Computed values

N vacancy near the interface of Si₃N₄ on polar GaN surfaces, 1.4 Å into the amorphous Si3N4 from interface 2, the N face, (000-1), of GaN against Si3N4, total charge +1, reaction: the N vacancy + H2 → 2 H on its cations
functional: HISS + transition-state theory with a kT/h prefactor
remark: one path at one site in one model; the bonds that change differ from those named; not checked against measurements
log10 of the backward rate constant in s⁻¹, including ZPE correction, at 125 °C: -3.4
log10 of the backward rate constant in s⁻¹, including ZPE correction, at 400 °C: 3.5

N(Si)2 dangling-bond defect near the Si(001)/Si₃N₄ interface, 3.1 Å into the amorphous Si3N4 from interface 1, total charge 0, reaction: N• + H2 → N-H + H
functional: HISS + transition-state theory with a kT/h prefactor
remark: one path at one site in one model; the products have a lower arrangement; not checked against measurements
log10 of the backward rate constant in s⁻¹, including ZPE correction, at 125 °C: 4.6
log10 of the backward rate constant in s⁻¹, including ZPE correction, at 400 °C: 8.2

trivalent Si center back-bonded to two Si atoms and one O atom near the Si(001)/HfO₂ interface, 0.6 Å into the Si from interface 2, the lower (001) face of Si against HfO2, total charge +1, reaction: Si-H → bare Si + H in a nearby bond
functional: HISS + transition-state theory with a kT/h prefactor
remark: one path at one site in one model; the same calculation in HSE06 missed its lab check
log10 of the backward rate constant in s⁻¹, including ZPE correction, at 125 °C: 4.4
log10 of the backward rate constant in s⁻¹, including ZPE correction, at 400 °C: 8.1

Ge2O≡Si• center near the interface of HfO₂/SiO₂ with Si₀.₇₅Ge₀.₂₅(001) coherently strained to Si, 0.4 Å into the Si0.75Ge0.25 from interface 4, the lower (001) face of Si0.75Ge0.25 against SiO2, total charge -1, reaction: Si-H → bare Si + H in a nearby bond
functional: HSE06 + transition-state theory with a kT/h prefactor
remark: one path at one site in one model; the bonds that change differ from those named; this method missed its lab check
log10 of the backward rate constant in s⁻¹, including ZPE correction, at 125 °C: 6.1
log10 of the backward rate constant in s⁻¹, including ZPE correction, at 400 °C: 9.1

near-interface oxygen vacancy in a-SiO₂/a-InGaZnO₄, structural model 2, 1.8 Å into the amorphous SiO2 from interface 1, total charge +1, reaction: among the atoms of Si-H-Si, a step that breaks In-O, In-O, Zn-O, O-Si and Si-H and forms In-O, In-O, Si-Si and O-H
functional: HSE06 + transition-state theory with a kT/h prefactor
remark: one path at one site in one model; a more direct path may be much lower; more than one step, with one saddle converged; the products have a lower arrangement; not checked against measurements
log10 of the backward rate constant in s⁻¹, including ZPE correction, at 125 °C: -6.7
log10 of the backward rate constant in s⁻¹, including ZPE correction, at 400 °C: 1.5

regular network Zn-O bond near the interface of a-InGaZn₄O₇ with an a-Al₂O₃ overlayer, 0.1 Å into the amorphous InGaZn4O7 from interface 2, total charge 0, reaction: Zn-O + H2O → Zn-OH + H-O
functional: r2SCAN + transition-state theory with a kT/h prefactor
remark: one path at one site in one model; the bonds that change differ from those named; an end point may not be fully relaxed; more than one step, with one saddle converged; the path dips below its end; not checked against measurements
log10 of the backward rate constant in s⁻¹, including ZPE correction, at 125 °C: 2.8
log10 of the backward rate constant in s⁻¹, including ZPE correction, at 400 °C: 7.2

Si(110)/SiO₂ system, Si dangling bond (backed by three Si, a centre of the Pb family) near the interface, 0.9 Å into the Si from interface 1, total charge 0, reaction: Si• + HCl → Si-Cl + H
functional: r2SCAN + transition-state theory with a kT/h prefactor
remark: one path at one site in one model; the released atom ends up bonded, not free; not checked against measurements
log10 of the backward rate constant in s⁻¹, including ZPE correction, at 125 °C: -0.2
log10 of the backward rate constant in s⁻¹, including ZPE correction, at 400 °C: 5.4

near-interface Ge dangling bond with two O and one Ge back-bonds at GeO₂ on Ge(001) (model 2), 1.1 Å into the amorphous GeO2 from interface 1, total charge 0, reaction: Ge• + HF → Ge-F + H
functional: r2SCAN + transition-state theory with a kT/h prefactor
remark: one path at one site in one model; a route with other bond changes is lower; an end point may not be fully relaxed; more than one step, with one saddle converged; not checked against measurements
log10 of the backward rate constant in s⁻¹, including ZPE correction, at 125 °C: 5.1
log10 of the backward rate constant in s⁻¹, including ZPE correction, at 400 °C: 8.5

a Si dangling bond (backed by two N and one O) near the interface of Si4O5N2 on Si(001), 4.1 Å into the amorphous Si4O5N2 from interface 1, total charge 0, reaction: Si-H → bare Si + H on a nearby anion
functional: RPBE + transition-state theory with a kT/h prefactor
remark: one path at one site in one model; an end point may not be fully relaxed; more than one step, with one saddle converged; not checked against measurements
log10 of the backward rate constant in s⁻¹, including ZPE correction, at 125 °C: -0.4
log10 of the backward rate constant in s⁻¹, including ZPE correction, at 400 °C: 5.3

near-interfacial V_O in an amorphous HfO₂/InGaZnO₄ bilayer, both layers amorphous, 0.7 Å into the amorphous HfO2 from interface 2, total charge 0, reaction: the O vacancy + H2 → 2 H on its cations
functional: HSE06 + transition-state theory with a kT/h prefactor
remark: one path at one site in one model; not checked against measurements
log10 of the backward rate constant in s⁻¹, including ZPE correction, at 125 °C: -0.9
log10 of the backward rate constant in s⁻¹, including ZPE correction, at 400 °C: 5.0

near-interfacial V_O in an amorphous Al₂O₃/In₃GaZn₂O₈ bilayer, both layers amorphous, 2.6 Å into the amorphous In3GaZn2O8 from interface 1, total charge +1, reaction: H in the O vacancy → the vacancy + H on a nearby anion
functional: r2SCAN + transition-state theory with a kT/h prefactor
remark: one path at one site in one model; an end point may not be fully relaxed; may include a change elsewhere in the stack; more than one step, with one saddle converged; the path dips below its end; the products have a lower arrangement; not checked against measurements
log10 of the backward rate constant in s⁻¹, including ZPE correction, at 125 °C: 1.0
log10 of the backward rate constant in s⁻¹, including ZPE correction, at 400 °C: 6.1

ordinary carbon-carbon bond near the boundary between SiO₂ and the polar faces of the 4H polytype of SiC (model 4), 1.1 Å into the 4H-SiC from interface 1, the Si face, (0001), of 4H-SiC against SiO2, total charge +1, reaction: among the atoms of C-H-C, a step that breaks C-H and forms C-C and O-H
functional: r2SCAN + transition-state theory with a kT/h prefactor
remark: one path at one site in one model; a more direct path may be much lower; the products have a lower arrangement; not checked against measurements
log10 of the backward rate constant in s⁻¹, including ZPE correction, at 125 °C: -1.9
log10 of the backward rate constant in s⁻¹, including ZPE correction, at 400 °C: 4.4

Ge dangling bond backed by two Ge atoms and one Si atom near the interface of SiO₂ on Si₀.₂₅Ge₀.₇₅(001) at its own lattice constant, 0.5 Å into the Si0.25Ge0.75 from interface 2, total charge 0, reaction: Ge-H → bare Ge + H in a nearby bond
functional: HISS + transition-state theory with a kT/h prefactor
remark: one path at one site in one model; the products have a lower arrangement; the same calculation in HSE06 missed its lab check
log10 of the backward rate constant in s⁻¹, including ZPE correction, at 125 °C: 3.2
log10 of the backward rate constant in s⁻¹, including ZPE correction, at 400 °C: 7.4

near-interface Ge dangling-bond defect backed by one Ge and two Si at SiO₂ on relaxed Si₀.₅Ge₀.₅(001), 0.9 Å into the Si0.5Ge0.5 from interface 1, total charge 0, reaction: Ge• + HF → Ge-F + H
functional: HSE06 + transition-state theory with a kT/h prefactor
remark: one path at one site in one model; the released atom ends up bonded, not free; the products have a lower arrangement; not checked against measurements
log10 of the backward rate constant in s⁻¹, including ZPE correction, at 125 °C: 2.6
log10 of the backward rate constant in s⁻¹, including ZPE correction, at 400 °C: 7.0

near-interfacial V_O in an amorphous HfO₂/InGaZn₄O₇ bilayer, both layers amorphous, 0.8 Å into the amorphous HfO2 from interface 2, total charge 0, reaction: the O vacancy + H2 → 2 H on its cations
functional: HSE06 + transition-state theory with a kT/h prefactor
remark: one path at one site in one model; may include a change elsewhere in the stack; not checked against measurements
log10 of the backward rate constant in s⁻¹, including ZPE correction, at 125 °C: -0.8
log10 of the backward rate constant in s⁻¹, including ZPE correction, at 400 °C: 5.0

Si dangling bond with three Si back-bonds near the SiO₂/Si₀.₇₅Ge₀.₂₅(001) interface, the Si₀.₇₅Ge₀.₂₅ strained to Si, 0.8 Å into the Si0.75Ge0.25 from interface 2, total charge 0, reaction: Si• + HF → Si-F + H
functional: r2SCAN + transition-state theory with a kT/h prefactor
remark: one path at one site in one model; the released atom ends up bonded, not free; the products have a lower arrangement; not checked against measurements
log10 of the backward rate constant in s⁻¹, including ZPE correction, at 125 °C: -4.1
log10 of the backward rate constant in s⁻¹, including ZPE correction, at 400 °C: 3.1